{"compound": "methylated amorphous SiO2 (a model of SiOCH), with 2.8 Si-CH3 and 1.4 OH per nm²", "system": "RuO4 adsorbed on a full inhibitor layer of bis(dimethylamino)dimethylsilane (bound by SiMe2(NMe2)2 + H* → SiC4H12N* + C2H7N; 0.7 per nm²), 1.45 nm² cell", "method": "r2SCAN+rVV10", "remark": "one patch of a glass that a learned potential made; the slab may have a lower form", "shortest distance from the molecule's O to the surface's Si [Å]": 3.11, "height of the precursor's Ru above the undisturbed layer's top heavy atom [Å]": -2.0, "net Bader charge of the adsorbed molecule [e]": -0.19}